{"compound": "Sn₅MgO₆", "space_group": "No. 99", "method": "r2SCAN+D3(BJ)", "hole mass (harmonic mean over directions) [m_e]": 1.342}